Calculated properties

Task: estimate the ωB97M-V/SMD//B3LYP-D4 with no outer waters result for [Fe(NH3)6]2+ in water (octahedral, S = 2).
Answer: lowest Wiberg bond order from Fe to ammonia 0.17 and highest Wiberg bond order from Fe to ammonia 0.18